First-principles data

According to ωB97M-V/SMD//B3LYP-D4 with no outer waters, [Pb(C2H3O2)2(H2O)](aq) (roughly square pyramidal, singlet, ligand bound by 4 carboxyl O; ligand, in any protonation state: acetate) has an IAO partial charge of Pb of 1.27 e, a mean intrinsic atomic orbital charge per acetate ligand of -0.69 e, an intrinsic atomic orbital (IAO) charge of the aqua ligand of 0.11 e and a most positive H atomic charge (IAO) of 0.424 e.